Compound; Space group; Case; Functional; Result
RhIrW2; I4/mmm; -; HSEsol; "density of states within about 0.2 eV of the Fermi level 0.315 states/eV per atom; mean Fermi velocity 9.557 10⁵ m/s"
(11-20)-oriented lanthanum ferrite surface; R-3c; slab thickness = 5.4 Å; LDA+SOC; "density of states within about 0.2 eV of the Fermi level 0.586 states/eV per atom; largest spin moment on one atom 2.844 μB; largest orbital moment on one atom, in size 0.067 μB"
(010)-oriented Nb2TaSc3C6 surface; C2/m; slab thickness = 9.5 Å; PBEsol; density of states within about 0.2 eV of the Fermi level 0.302 states/eV per atom
(110)-oriented VCo surface; Pm-3m; slab thickness = 8.1 Å; N12; "density of states within about 0.2 eV of the Fermi level 1.321 states/eV per atom; spin polarisation near the Fermi level 31.15 %; largest spin moment on one atom 1.148 μB"